DFT-r2SCAN gives heavily doped ZnTe (F-43m) with 3.12% substitution of Zn by Al ([Al] = 5.6×10²⁰ cm⁻³) (ordered doping with neutral centers, lattice parameters constrained to undoped r2SCAN+rVV10 values, excluding spin-orbit coupling) (remark: the same calculation in HSE06 missed its lab check) a calculated host band gap change from the same number of free electrons alone (jellium countercharge, no dopant atoms) of -0.008 eV.
LAK on r2SCAN geometries gives heavily Ta-doped ZnO (P6₃mc) at a doping level of 5.9×10²⁰ cm⁻³ (1.39% of Zn replaced) (neutral impurities periodically arranged on sites of 3m symmetry, undoped crystal's r2SCAN cell dimensions, no spin-orbit interaction) (remark: the same calculation in HSE06 missed its lab check; another form is close in energy, and other methods may prefer it) a calculated host band gap change from the same number of free electrons alone (jellium countercharge, no dopant atoms) of -0.004 eV, an absorption-edge blueshift for the pristine host with as many added electrons and a uniform compensating background of 0.920 eV, an electron optical effective mass (undoped host, same electron concentration, jellium background) of 0.398 m0 and an unscreened free-carrier plasma energy of the undoped crystal with as many electrons and a uniform neutralising background of 1.43 eV.
TASK on r2SCAN geometries predicts that cubic SrTiO3 (Pm-3m) with Nb on 12.5% of the Ti sites (2.1×10²¹ cm⁻³) (periodic array of neutral dopants, at the undoped r2SCAN lattice, no spin-orbit coupling) (remark: the same calculation in HSE06 missed its lab check; forms that distort the whole host were lower) has a calculated host band gap change from the same number of free electrons alone (jellium countercharge, no dopant atoms) of 0.203 eV, an electron optical effective mass (undoped host, same electron concentration, jellium background) of 0.807 m0 and an unscreened free-carrier plasma energy of the undoped crystal with as many electrons and a uniform neutralising background of 1.89 eV.
TASK on r2SCAN geometries predicts that R3m InGaZnO4 with I substituted for 1.56% of the O atoms (7.7×10²⁰ cm⁻³) (Ga and Zn separated into different layers, periodic neutral dopants, 1Ga+3Zn neighbor site, undoped r2SCAN lattice parameters, w/o SOC) (remark: the same calculation in HSE06 missed its lab check) has a calculated host band gap change from the same number of free electrons alone (jellium countercharge, no dopant atoms) of -0.023 eV, an absorption-edge blueshift for the pristine host with as many added electrons and a uniform compensating background of 0.906 eV, an electron optical effective mass (undoped host, same electron concentration, jellium background) of 0.399 m0 and an unscreened free-carrier plasma energy of the undoped crystal with as many electrons and a uniform neutralising background of 1.63 eV.
LAK on r2SCAN geometries predicts that cubic SrTiO3 (Pm-3m) doped with F on 1.23% of the O sites (6.2×10²⁰ cm⁻³) (periodic charge-neutral doping, pristine r2SCAN lattice constants, SOC not included) (remark: the same calculation in HSE06 missed its lab check; forms that distort the whole host were lower) has a calculated host band gap change from the same number of free electrons alone (jellium countercharge, no dopant atoms) of 0.053 eV, an electron optical effective mass (undoped host, same electron concentration, jellium background) of 0.750 m0 and an unscreened free-carrier plasma energy of the undoped crystal with as many electrons and a uniform neutralising background of 1.07 eV.
LAK on r2SCAN geometries gives Zn2SnO4 (P4122) doped to 1.5×10²¹ cm⁻³ with Ti on the Zn sublattice (6.25% of sites) (neutral dopant in a periodic supercell, site coordinated by 6 O, undoped r2SCAN lattice parameters, site symmetry 2, without SOC) (remark: the same calculation in HSE06 missed its lab check) a calculated host band gap change from the same number of free electrons alone (jellium countercharge, no dopant atoms) of -0.008 eV, an absorption-edge blueshift for the pristine host with as many added electrons and a uniform compensating background of 1.353 eV, an electron optical effective mass (undoped host, same electron concentration, jellium background) of 0.465 m0 and an unscreened free-carrier plasma energy of the undoped crystal with as many electrons and a uniform neutralising background of 2.14 eV.
LAK on r2SCAN geometries predicts that MgZnO2 (Pmc21) with H on 1.56% of the O sites (6.6×10²⁰ cm⁻³) (ordered alloy, periodic array of neutral dopants, site beside 2 Mg and 2 Zn, at the undoped r2SCAN lattice, site symmetry m, no spin-orbit coupling) (remark: the same calculation in HSE06 missed its lab check; another form is close in energy, and other methods may prefer it) has a calculated host band gap change from the same number of free electrons alone (jellium countercharge, no dopant atoms) of -0.004 eV, an absorption-edge blueshift for the pristine host with as many added electrons and a uniform compensating background of 0.742 eV, an electron optical effective mass (undoped host, same electron concentration, jellium background) of 0.440 m0 and an unscreened free-carrier plasma energy of the undoped crystal with as many electrons and a uniform neutralising background of 1.44 eV.
TASK on r2SCAN geometries gives heavily doped AlP (F-43m) with 3.12% substitution of Al by Si ([Si] = 7.6×10²⁰ cm⁻³) (periodic charge-neutral doping, pristine r2SCAN lattice constants, SOC not included) (remark: the same calculation in HSE06 missed its lab check) a calculated host band gap change from the same number of free electrons alone (jellium countercharge, no dopant atoms) of -0.049 eV, an electron optical effective mass (undoped host, same electron concentration, jellium background) of 0.400 m0 and an unscreened free-carrier plasma energy of the undoped crystal with as many electrons and a uniform neutralising background of 1.62 eV.